Computed values

Calculations on Sr2CoVO6 (Fm-3m) with PET-OMat-S (machine-learned potential) yield a shear modulus (Hill average) of 94.39 GPa, a Young's modulus (Hill average) of 235.1 GPa, an elastic constant C11 of 253.6 GPa, an elastic constant C12 of 104.0 GPa, an elastic constant C44 of 110.3 GPa and a Poisson's ratio (Hill average) of 0.245.
Calculations on the point defect Va_V^{0} (next to 8 V) in NbV5Mo2 (I4/mmm) (32-atom cell) with r²SCAN+SOC yield a density of states within about 0.4 eV of the Fermi level of 1.238 states/eV per atom.